Calculated properties

| Formula | Space group | Case | Method | Remark | Substitution energy [eV] |
|---|---|---|---|---|---|
| TiS2 | I41/amd | Se substituting for S, 1 in 32 | PBEsol | - | 0.4 |
| BiRhS | P213 | substitutional tellurium on the bismuth site (TeBi), site fraction 1/8 | PBEsol | - | 0.1 |
| MgAgAs-type PtTiGe | - | substitutional iridium on the titanium site (IrTi), site fraction 1/8 | PBEsol | - | 4.7 |
| CaPdIn5 | P4/mmm | Sn substituting for In (11-fold site), 1 in 20 | r2SCAN+SOC | doubtful: it includes the strain energy of another functional's geometry | 0.3 |
| CoNb3 | Pm-3n | substitutional iridium on the cobalt site (IrCo), site fraction 1/8 | HSE06 | - | -2.6 |
| K3Au3As2 | R-3m | Mg substituting for Au, 1 in 12 | TM | doubtful: it includes the strain energy of another functional's geometry | 0.2 |
| GaPdRh | I4mm | substitutional gold on the palladium site (AuPd), site fraction 1/9 | r²SCAN | - | 0.5 |
| Al6MoTi | P4/mmm | substitutional germanium on the aluminum site (GeAl) (next to 8 Al and 4 Ti), site fraction 1/24 | PBEsol | - | 0.0 |
| Cd3Zn4S3Te4 | R3m | Se substituting for S (site 2 of 3), 1 in 9 | r²SCAN | - | 0.1 |
| Ca4PdO6 | R-3c | Mg substituting for Ca (6-fold site), 1 in 16 | r²SCAN | - | 0.6 |
| famatinite Cu3SbS4 | I-42m | substitutional bismuth on the antimony site (BiSb), site fraction 1/4 | LDA | doubtful: it includes the strain energy of another functional's geometry | 0.2 |
| WC-type niobium nitride | P-6m2 | substitutional copper on the niobium site (CuNb), site fraction 1/18 | MACE-MPA-0 (machine-learned potential) | - | 3.3 |
| InPd2Y2 | P4/mbm | substitutional nickel on the palladium site (NiPd), site fraction 1/12 | SevenNet-l3i5 (machine-learned potential) | - | 0.9 |
| Zr5Sn3P | P63/mcm | Cd substituting for Sn, 1 in 12 | r2SCAN+rVV10 | - | 1.6 |
| delafossite CuScO2 | R-3m | substitutional aluminum on the copper site (AlCu), site fraction 1/7 | PBEsol | - | -0.8 |
| molybdenum mononitride | P3m1 | substitutional bromine on the nitrogen site (BrN), site fraction 1/18 | r²SCAN | - | 6.3 |
| Al4In2AsSb5 | P1 | substitutional magnesium on the indium site (MgIn) (next to 1 As and 3 Sb), site fraction 1/4 | PBEsol | doubtful | -0.1 |
| 15R-zinc sulfide | R3m | substitutional tellurium on the sulfur site (TeS) (site 1 of 5), site fraction 1/15 | rMS-RPBEl | doubtful: it includes the strain energy of another functional's geometry | 1.0 |
| TiZrTe4 | P2/m | substitutional sodium on the titanium site (NaTi), site fraction 1/4 | r2SCAN+D3(BJ) | - | 2.0 |
| Zn3MgSe2Te2 | P3m1 | substitutional antimony on the zinc site (SbZn) (next to 1 Se and 3 Te), site fraction 1/12 | r2SCAN+rVV10 | - | 2.9 |
| SrCaLa2In4 | R-3m | Sn substituting for In (14-fold site), 1 in 16 | r²SCAN | - | -0.4 |
| Cu3Au-type Ni3Pt | - | substitutional aluminum on the platinum site (AlPt), site fraction 1/8 | PBEsol | - | -1.3 |
| NbZr3Te8 | R-3m | substitutional antimony on the niobium site (SbNb), site fraction 1/4 | rVV10 | - | 1.2 |
| GaNiRu2Sc4 | R-3m | substitutional yttrium on the scandium site (YSc) (next to 3 Ga, 1 Ni, 4 Ru and 6 Sc), site fraction 1/16 | r2SCAN+rVV10 | - | 0.7 |